| crystal | symmetry | system | functional | remark | result |
|---|---|---|---|---|---|
| TaNb2Ge6 | C222 | Sn substituting for Ta, 1 in 4 | hybrid DFT (HSE06) | - | density of states N(E) averaged over approximately E$_F$ ± 0.4 eV 0.297 states/eV per atom |
| tetragonal Co$_2$Pt$_2$PdNi | P4mm, no. 99 | - | LDA (VWN) | - | density of states N(E) averaged over approximately E$_F$ ± 0.4 eV 1.302 states/eV per atom; spin polarization ratio near the Fermi energy -45.99 %; max. atomic spin moment m$_s$ 1.867 Bohr magnetons |
| PdAuIn2 | P4/mmm | Pt substituting for Pd, 1 in 8 | DFT (PBEsol) | - | density of states N(E) averaged over approximately E$_F$ ± 0.4 eV 0.272 states/eV per atom |
| MgPd2Zn | P4/mmm | - | HSEsol+SOC | - | density of states N(E) averaged over approximately E$_F$ ± 0.4 eV 0.183 states/eV per atom |
| CuHfP2 | P4/nmm | Zn substituting for Cu, 1 in 8 | r2SCAN+rVV10 | - | density of states N(E) averaged over approximately E$_F$ ± 0.4 eV 0.272 states/eV per atom |
| InSb$_2$Se | - | Se$_{\mathrm{In}}$ (q = 0) in a sheet, 36-atom supercell | hybrid DFT (HSE06) | - | density of states N(E) averaged over approximately E$_F$ ± 0.4 eV 0.338 states/eV per atom |
| tetragonal Ca$_2$Pt$_7$GaP$_3$ | I$\bar{4}$m2, no. 119 | - | hybrid DFT (HSE06) | - | density of states N(E) averaged over approximately E$_F$ ± 0.4 eV 0.256 states/eV per atom |
| ReO3-type titanous fluoride | - | Co$_{\mathrm{Ti}}$, 1 of 8 replaced | DFT (PBEsol) | - | density of states N(E) averaged over approximately E$_F$ ± 0.4 eV 0.546 states/eV per atom; spin polarization ratio near the Fermi energy 43.00 %; cell spin magnetic moment 7.728 Bohr magnetons; max. atomic spin moment m$_s$ 2.404 Bohr magnetons |
| trigonal Ti$_7$RhAl$_4$C$_4$ | P$\bar{3}$m1, no. 164 | dopant pair: middle | DFT (r2SCAN) | - | density of states N(E) averaged over approximately E$_F$ ± 0.4 eV 0.439 states/eV per atom; energy of the pair relative to the two isolated defects -0.453 eV |
| tetragonal Ca$_2$AgZn$_4$Ge$_3$ | P$\bar{4}$m2, no. 115 | v$_{\mathrm{Ge}}$ (q = 0) (4-fold site), 30-atom supercell | HSEsol | doubtful: the cell's symmetry or starting geometry may have kept it from a lower structure | density of states N(E) averaged over approximately E$_F$ ± 0.4 eV 0.296 states/eV per atom |
| La2Ir3CuAl4 | C222 | Ga substituting for Al (site 2 of 3), 1 in 12 | DFT (r2SCAN) | - | density of states N(E) averaged over approximately E$_F$ ± 0.4 eV 0.615 states/eV per atom |
| tetragonal Rh$_2$CuSi | P4/mmm, no. 123 | Ga$_{\mathrm{Si}}$, 1 of 8 replaced | DFT (r2SCAN) | - | density of states N(E) averaged over approximately E$_F$ ± 0.4 eV 0.493 states/eV per atom |